Computed values

With r²SCAN+rVV10, we obtain for a Hf atom (in C8H25HfN4; bonded to 4 N, and to O of the surface) of reacted Hf(NMe2)4 (turned into C8H25HfN4 (with H from the slab, on O)) on hydroxylated wurtzite ZnO(10-10), with 3.0 terminal OH, 3.0 bridging OH and 3.0 H2O per nm² (coverage 0.75 per nm²) (remark: other products may be lower) a shortest Hf–N bond length of 2.03 angstrom, a distance from Hf to its farthest bonded N neighbor of 2.41 angstrom, a d(Hf–O_surf) of 2.03 angstrom and a vertical distance above the highest heavy atom of the adsorbate-free surface of 2.0 angstrom.
With r²SCAN+rVV10, we obtain for a Hf atom (bonded to 4 N) of intact adsorbed Hf(NEt2)4 on adsorbate-free Mo (110) facet (coverage 0.65 per nm²) a shortest Hf–N bond length of 2.11 angstrom, a distance from Hf to its farthest bonded N neighbor of 2.21 angstrom and a vertical distance above the highest heavy atom of the adsorbate-free surface of 2.7 angstrom.
Calculations on a Hf atom (in C6H18HfN3; bonded to 3 N, and to 3 O of the surface) of reacted Hf(NMe2)4 (split into C6H18HfN3 (on O and Ti) and C2H6N (on Ti)) on pristine rutile TiO₂(110) (coverage 0.87 per nm²) with r²SCAN+rVV10 (remark: other products may be lower) yield a shortest Hf–N bond length of 2.03 angstrom, a distance from Hf to its farthest bonded N neighbor of 2.26 angstrom, a minimum adsorbate–substrate bond length d(Hf–O) of 2.07 angstrom, a maximum Hf–O bond distance to the substrate of 2.29 angstrom and a vertical distance above the highest heavy atom of the adsorbate-free surface of 1.0 angstrom.